DFT results

A 2D form of Sc₂SeTe₂ was studied in HSEsol, where its calculated minimum direct energy gap equals 1.935 eV.
L12 Ni₃In was studied in PBEsol, where its magnetic moment equals 0.16 μ_B/atom.
Ti3TaO8 [P2/m] was studied in PBE, where its highest spin moment of any atom equals 0.315 μB.
Ag₂AlInTe₄ [I-4] ((001) plane strained biaxially by +0.8%) was studied in PET-MAD-S 1.6 (machine-learned potential), where its volume per atom equals 32.5 Å³ per atom.
Sc₂SnSiO₇ [Cm] was studied in MACE-MPA-0+D3(BJ) (machine-learned potential), where its isotropic shear modulus μ (Hill approximation) equals 46.86 GPa, its isotropic Young's modulus in the Voigt–Reuss–Hill (VRH) scheme equals 124.1 GPa, its Poisson's ratio (Hill) equals 0.325, its longitudinal sound velocity vl (polycrystalline) equals 6.673 km s⁻¹, its transverse sound velocity vt of the polycrystalline aggregate equals 3.402 km s⁻¹ and its θD^el equals 482.6 K.
Within SCAN, In₅AlP₆ [P-4m2] is found to have an effective mass of electrons of 0.10 mₑ.
ScInAl2O6 [R3] (-1% biaxial strain in the (11-20) plane) was studied in PBEsol, where its volume per atom equals 9.8 Å³ per atom.
willemite-II Si3N4 [I-43d] (-1.5% uniaxial strain along [001]) was studied in GFN1-xTB (tight binding) (remark: doubtful), where its hole effective mass (harmonic mean over directions) equals 2.408 mₑ.